Calculated properties

Compound & Space group & Method & Volume per atom [Å³/atom] \\
\hline
Y$_2$Zn$_2$Pb & P4/mbm, #127 & r2SCAN meta-GGA & 23.2 \\
Ti3Mo2Pt & Cmmm & EAM (force field) & 16.4 \\
Mg10Ag12CdPb & C2/m & PET-OMat-S (machine-learned potential) & 19.1 \\
HfZn3Ga3 & R-3m & HSEsol & 17.6 \\
SnGe3Se4S4 & P1 & rev-vdW-DF2 & 26.9 \\
Sc$_2$AsS & R-3m, #166 & CHGNet 0.3.0 (machine-learned potential) & 19.7 \\
HfPd$_2$O$_6$ & P-31m, #162 & DFT (PBEsol) & 11.0 \\
ScTiP & P4/nmm & PET-OMAD-S (machine-learned potential) & 16.1 \\